DFT results

SG4 gives HfTiIr2Ag2Ga2 (P-4m2) a mean density of states in a window of roughly ±0.2 eV centred on E_F of 0.679 states/eV per atom.

r2SCAN+SOC predicts that W5Mo4 (P-3m1) has a volume per atom of 15.8 Å^3/atom.